{"compound": "Cr3MoFe2", "space_group": "Amm2, orthorhombic", "method": "DFT-PBEsol", "remark": "doubtful: the cell and its end members may not have kept one structure", "mixing energy relative to Cr2Fe and Mo2Fe in the Fmmm structure [meV/atom]": 19.00}